Simulation summary

Compound & Space group & System & Method & Remark & Result \\
\hline
CoPd$_{3}$(111) surface & Pm-3m, no. 221 & 8.9 Å film & DFT-PBE & doubtful & density of states within about 0.2 eV of the Fermi energy 1.499 states/eV per atom \\
Ta$_{6}$Mo(001) surface & C2/m, no. 12 & 21.7 Å film & DFT (r2SCAN) & - & density of states within about 0.2 eV of the Fermi energy 1.016 states/eV per atom \\
Ti$_{3}$NbN$_{4}$(100) surface & I4/mmm, no. 139 & 6.4 Å film & DFT-PBE & - & density of states within about 0.2 eV of the Fermi energy 0.445 states/eV per atom \\
ordered InTe$_{0.5}$Se$_{0.5}$ & P4/mmm, no. 123 & - & AM05 & - & density of states within about 0.2 eV of the Fermi energy 0.442 states/eV per atom; average Fermi velocity 8.371 10⁵ m/s \\
TiS & P6$_{3}$/mmc, no. 194 & - & PBE+rVV10L & - & density of states within about 0.2 eV of the Fermi energy 0.620 states/eV per atom \\
WTiO4 & Imm2 & - & DFT (r2SCAN) & - & density of states within about 0.2 eV of the Fermi energy 0.283 states/eV per atom \\
NaTl(110) surface & Pm-3m, no. 221 & 10.9 Å film & DFT-PBE & - & density of states within about 0.2 eV of the Fermi energy 0.550 states/eV per atom \\
HfTi$_{2}$N$_{3}$(10-10) surface & P-3m1, no. 164 & 10.6 Å film & DFT (LDA) & - & density of states within about 0.2 eV of the Fermi energy 0.455 states/eV per atom \\
ordered Zr$_{0.2}$Ti$_{0.8}$N(001) surface & Immm, no. 71 & 22.8 Å film & DFT (r2SCAN) & - & density of states within about 0.2 eV of the Fermi energy 0.439 states/eV per atom \\
Ta$_{2}$NbGe$_{3}$Si$_{3}$(001) surface & C2, no. 5 & 20.0 Å film & DFT-PBEsol & - & density of states within about 0.2 eV of the Fermi energy 0.502 states/eV per atom \\
ordered Sn$_{0.5}$Ge$_{0.5}$(10-10) surface & P6$_{3}$/mmc, no. 194 & 6.7 Å film & DFT-PBEsol & doubtful & density of states within about 0.2 eV of the Fermi energy 0.563 states/eV per atom \\
TiFeSb$_{4}$(100) surface & I422, no. 97 & 10.0 Å film & WC & - & density of states within about 0.2 eV of the Fermi energy 0.713 states/eV per atom; spin polarisation of the electronic states near the Fermi level -12.50 %; largest local magnetic moment (spin contribution) 2.618 μB \\
D1a MoNi$_{4}$ & - & - & DFT (LDA) & - & density of states within about 0.2 eV of the Fermi energy 0.986 states/eV per atom \\
NiAl(10-10) surface & R-3m, no. 166 & 3.9 Å film & DFT-PBEsol & - & density of states within about 0.2 eV of the Fermi energy 0.699 states/eV per atom \\
Ag & Fm-3m & (111) surface, 7.2 Å film & SCAN & - & density of states within about 0.2 eV of the Fermi energy 0.292 states/eV per atom \\
ordered NbAs$_{0.5}$P$_{0.5}$(100) surface & Imm2, no. 44 & 10.2 Å film & DFT-PBE & - & density of states within about 0.2 eV of the Fermi energy 0.608 states/eV per atom \\
W$_{2}$MoGeSi$_{5}$(010) surface & Cm, no. 8 & 6.8 Å film & DFT-PBEsol & - & density of states within about 0.2 eV of the Fermi energy 0.719 states/eV per atom \\
MnSi2 & I4/mcm & (101) surface, 7.2 Å film & DFT (r2SCAN) & doubtful & density of states within about 0.2 eV of the Fermi energy 0.610 states/eV per atom \\
TiCoSi(001) surface & Pnma, no. 62 & 10.2 Å film & DFT-PBE & - & density of states within about 0.2 eV of the Fermi energy 1.043 states/eV per atom \\
HfMoSi(100) surface & Pnma, no. 62 & 3.5 Å film & DFT-PBEsol & - & density of states within about 0.2 eV of the Fermi energy 0.899 states/eV per atom \\
WC-type NbN(11-20) surface & - & 4.4 Å film & RPBE & - & density of states within about 0.2 eV of the Fermi energy 0.883 states/eV per atom \\
MgAl$_{2}$ & - & film with its surfaces parallel to the (11-20) planes, about 7 Å thick ({110} on the underlying cubic axes), with Sn for the outermost Al & PW91 & doubtful & density of states within about 0.2 eV of the Fermi energy 0.531 states/eV per atom \\
Pd$_{3}$Zn(0001) surface & P6$_{3}$/mmc, no. 194 & 4.5 Å film & DFT-PBE & - & density of states within about 0.2 eV of the Fermi energy 1.013 states/eV per atom \\
NaTh$_{3}$(111) surface & Pm-3m, no. 221 & 14.3 Å film & r2SCAN+SOC & doubtful & density of states within about 0.2 eV of the Fermi energy 1.333 states/eV per atom \\